Calculated properties

At the MS-B86bl level, Ti$_{4}$O$_{5}$ in I4/m (+1% isotropic strain within the (100) plane) shows a volume of 10.3 Å³ per atom.
At the DFT (r2SCAN) level, ordered Sc$_{2}$Te$_{0.5}$Se$_{2.5}$ in C2 shows an energy of formation of -1.83 eV per atom.